crystal & case & method & remark & log10 of an upper bound on the high-pressure rate constant in s⁻¹ at 200 °C & log10 of an upper bound on the high-pressure rate constant in s⁻¹ at 300 °C & log10 of an upper bound on the high-pressure rate constant in s⁻¹ at 400 °C \\
\hline
gas-phase reaction AsH2(OEt) → AsH2 + OEt & - & a collision-limit estimate on ωB97M-V//PBE0-D3(BJ) & not checked against measurements & -10.8 & -5.6 & -1.9 \\
gas-phase reaction GaFCl2 → GaCl2 + F & - & a collision-limit estimate on ωB97M(2)//PBE0-D3(BJ) & not checked against measurements & -38.7 & -29.0 & -22.2 \\
the gas-phase reaction LaCl3(NMe3) → LaCl3 + NMe3 & - & a collision-limit estimate on PBE0-D3(BJ) & not checked against measurements & 3.5 & 6.2 & 8.1 \\
gas-phase reaction In(hfac)3 → In(hfac)2 + hfac & hfac: hexafluoroacetylacetonato & a collision-limit estimate on ωB97M-V//PBE0-D3(BJ) & not checked against measurements & -21.0 & -13.4 & -8.2 \\
the gas-phase reaction [Y(OSiMe3)3]2 → 2 Y(OSiMe3)3 & - & a collision-limit estimate on PBE0-D3(BJ) & not checked against measurements & -8.4 & -2.3 & 2.0 \\
gas-phase reaction InCl2(NH2) → InCl2 + NH2 & - & a collision-limit estimate on PBE0-D3(BJ) & not checked against measurements & -12.4 & -7.2 & -3.5 \\
the gas-phase reaction TiH4 → TiH3 + H & - & a collision-limit estimate on ωB97M(2)//PBE0-D3(BJ) & not checked against measurements & -7.5 & -3.3 & -0.2 \\
gas-phase reaction BMe2(OH) → BMe2 + OH & - & a collision-limit estimate on CCSD(T)//PBE0-D3(BJ) & not checked against measurements & -50.0 & -38.0 & -29.6 \\
the gas-phase reaction HfCl4(NCMe) → HfCl4 + MeCN & NCMe: acetonitrile & a collision-limit estimate on r²SCAN-D4//PBE0-D3(BJ) & not checked against measurements & 9.7 & 11.0 & 11.9 \\
gas-phase reaction InCl(OH)2 → In(OH)2 + Cl & - & a collision-limit estimate on CCSD(T)//PBE0-D3(BJ) & not checked against measurements & -23.5 & -16.4 & -11.5 \\